RhPt5In2 [Pbam] was studied in r²SCAN, where its states at the Fermi level per eV per atom of its element (Rh 4d) equals 1.57, its states at the Fermi level per eV per atom of its element (Pt 5d) equals 0.79, its states at the Fermi level per eV per atom of its element (In 5s) equals 0.17 and its states at the Fermi level per eV per atom of its element (In 5p) equals 0.11.